[DFT (r2SCAN)] Nb2FeRh9 (space group P4/mmm): states at the Fermi level per eV per atom of its element (Nb 4d) = 0.35, states at the Fermi level per eV per atom of its element (Fe 3d) = 0.35, states at the Fermi level per eV per atom of its element (Rh 4d) = 0.59
[r²SCAN+rVV10] Rb3Ag2SnCl9 (space group P-3m1, #164): states at the Fermi level per eV per atom of its element (Ag 4d) = 0.17, states at the Fermi level per eV per atom of its element (Sn 5s) = 0.014, states at the Fermi level per eV per atom of its element (Sn 5p) = 0.004, states at the Fermi level per eV per atom of its element (Cl 3p) = 0.051
[DFT (r2SCAN)] Sc2TaAl9 (space group P4/mmm, #123): states at the Fermi level per eV per atom of its element (Sc 3d) = 0.52, states at the Fermi level per eV per atom of its element (Ta 5d) = 0.97, states at the Fermi level per eV per atom of its element (Al 3p) = 0.17
[DFT (r2SCAN)] La3Au2In4 (space group C2/m, #12): states at the Fermi level per eV per atom of its element (La 5d) = 1.04, states at the Fermi level per eV per atom of its element (La 4f) = 0.085, states at the Fermi level per eV per atom of its element (Au 5d) = 0.075, states at the Fermi level per eV per atom of its element (In 5s) = 0.030, states at the Fermi level per eV per atom of its element (In 5p) = 0.26
[DFT (r2SCAN)] Th2Fe2In (space group Cmmm, #65): states at the Fermi level per eV per atom of its element (Th 6d) = 0.72, states at the Fermi level per eV per atom of its element (Th 5f) = 0.22, states at the Fermi level per eV per atom of its element (Fe 3d) = 0.62, states at the Fermi level per eV per atom of its element (In 5s) = 0.036, states at the Fermi level per eV per atom of its element (In 5p) = 0.55
[DFT (r2SCAN)] Nd2Mn3Cu9As7 (space group P-6, #174): states at the Fermi level per eV per atom of its element (Nd 5d) = 0.18, states at the Fermi level per eV per atom of its element (Mn 3d) = 0.11, states at the Fermi level per eV per atom of its element (Cu 3d) = 0.031, states at the Fermi level per eV per atom of its element (As 4s) = 0.005, states at the Fermi level per eV per atom of its element (As 4p) = 0.083
[DFT (r2SCAN)] BaMgPd2Zn2 (space group P-3m1, #164): states at the Fermi level per eV per atom of its element (Ba 5d) = 0.76, states at the Fermi level per eV per atom of its element (Pd 4d) = 0.15, states at the Fermi level per eV per atom of its element (Zn 3d) = 0.006
[DFT (r2SCAN)] ZrNi2Ge2 (space group P4/nmm, #129): states at the Fermi level per eV per atom of its element (Zr 4d) = 0.60, states at the Fermi level per eV per atom of its element (Ni 3d) = 0.44, states at the Fermi level per eV per atom of its element (Ge 4s) = 0.021, states at the Fermi level per eV per atom of its element (Ge 4p) = 0.18
[DFT (r2SCAN)] Hf2ZrPt2 (space group P4/mbm, #127): states at the Fermi level per eV per atom of its element (Hf 5d) = 0.75, states at the Fermi level per eV per atom of its element (Zr 4d) = 1.61, states at the Fermi level per eV per atom of its element (Pt 5d) = 0.22
[r²SCAN+rVV10] NiTeSe (space group P3m1): states at the Fermi level per eV per atom of its element (Ni 3d) = 0.46, states at the Fermi level per eV per atom of its element (Te 5s) = 0.020, states at the Fermi level per eV per atom of its element (Te 5p) = 0.39, states at the Fermi level per eV per atom of its element (Se 4p) = 0.30
[DFT (r2SCAN)] Ti2V (space group Cmmm, #65): states at the Fermi level per eV per atom of its element (Ti 3d) = 1.11, states at the Fermi level per eV per atom of its element (V 3d) = 0.73
[DFT (r2SCAN)] Sr2Pd4GaSn3 (space group P-4m2, #115): states at the Fermi level per eV per atom of its element (Sr 4d) = 0.51, states at the Fermi level per eV per atom of its element (Pd 4d) = 0.26, states at the Fermi level per eV per atom of its element (Ga 4s) = 0.054, states at the Fermi level per eV per atom of its element (Ga 4p) = 0.62, states at the Fermi level per eV per atom of its element (Sn 5s) = 0.053, states at the Fermi level per eV per atom of its element (Sn 5p) = 0.61
[DFT (r2SCAN)] ordered Ba0.5Ca0.5Ge2 (space group Immm, #71): states at the Fermi level per eV per atom of its element (Ba 5d) = 0.45, states at the Fermi level per eV per atom of its element (Ca 3d) = 0.22, states at the Fermi level per eV per atom of its element (Ge 4s) = 0.071, states at the Fermi level per eV per atom of its element (Ge 4p) = 0.30
[DFT (r2SCAN)] Ni9Sn2S2 (space group I-4m2): states at the Fermi level per eV per atom of its element (Ni 3d) = 0.59, states at the Fermi level per eV per atom of its element (Sn 5s) = 0.029, states at the Fermi level per eV per atom of its element (Sn 5p) = 0.17, states at the Fermi level per eV per atom of its element (S 3p) = 0.46
[DFT (r2SCAN)] Y3AgIn5 (space group P-62m, #189): states at the Fermi level per eV per atom of its element (Y 4d) = 0.71, states at the Fermi level per eV per atom of its element (Ag 4d) = 0.098, states at the Fermi level per eV per atom of its element (In 5s) = 0.091, states at the Fermi level per eV per atom of its element (In 5p) = 0.23
[DFT (r2SCAN)] Y2HfNiCu2Al3 (space group Amm2, #38): states at the Fermi level per eV per atom of its element (Y 4d) = 0.94, states at the Fermi level per eV per atom of its element (Hf 5d) = 1.27, states at the Fermi level per eV per atom of its element (Ni 3d) = 0.35, states at the Fermi level per eV per atom of its element (Cu 3d) = 0.14, states at the Fermi level per eV per atom of its element (Al 3p) = 0.48
[DFT (r2SCAN)] PtSc4Se2S (space group P2/m): states at the Fermi level per eV per atom of its element (Pt 5d) = 0.11, states at the Fermi level per eV per atom of its element (Sc 3d) = 0.87, states at the Fermi level per eV per atom of its element (Se 4p) = 0.080, states at the Fermi level per eV per atom of its element (S 3p) = 0.042
[DFT (r2SCAN)] ordered Hf0.5Ti0.5Mn (space group Fm-3m, #225): states at the Fermi level per eV per atom of its element (Hf 5d) = 0.92, states at the Fermi level per eV per atom of its element (Ti 3d) = 0.99, states at the Fermi level per eV per atom of its element (Mn 3d) = 1.20
[DFT (r2SCAN)] Sc3Fe2Ge3 (space group Cmcm, #63): states at the Fermi level per eV per atom of its element (Sc 3d) = 0.44, states at the Fermi level per eV per atom of its element (Fe 3d) = 0.77, states at the Fermi level per eV per atom of its element (Ge 4s) = 0.010, states at the Fermi level per eV per atom of its element (Ge 4p) = 0.086
[DFT (r2SCAN)] Ba2Ag15Sn2 (space group R-3m): states at the Fermi level per eV per atom of its element (Ba 5d) = 0.80, states at the Fermi level per eV per atom of its element (Ag 4d) = 0.052, states at the Fermi level per eV per atom of its element (Sn 5s) = 0.036, states at the Fermi level per eV per atom of its element (Sn 5p) = 0.61
[DFT (r2SCAN)] Ni4Rh3Ir2 (space group C2/m, #12): states at the Fermi level per eV per atom of its element (Ni 3d) = 1.02, states at the Fermi level per eV per atom of its element (Rh 4d) = 1.10, states at the Fermi level per eV per atom of its element (Ir 5d) = 1.08
[DFT (r2SCAN)] Ti2Co3In (space group P-3m1, #164): states at the Fermi level per eV per atom of its element (Ti 3d) = 0.46, states at the Fermi level per eV per atom of its element (Co 3d) = 0.21, states at the Fermi level per eV per atom of its element (In 5s) = 0.013, states at the Fermi level per eV per atom of its element (In 5p) = 0.29
[DFT (r2SCAN)] Y3Pd12Ga (space group P4/mmm, #123): states at the Fermi level per eV per atom of its element (Y 4d) = 0.42, states at the Fermi level per eV per atom of its element (Pd 4d) = 0.47, states at the Fermi level per eV per atom of its element (Ga 4s) = 0.15, states at the Fermi level per eV per atom of its element (Ga 4p) = 0.21
[DFT (r2SCAN)] Ni3RhSi2 (space group Pmc2_1, #26): states at the Fermi level per eV per atom of its element (Ni 3d) = 0.29, states at the Fermi level per eV per atom of its element (Rh 4d) = 0.39, states at the Fermi level per eV per atom of its element (Si 3p) = 0.15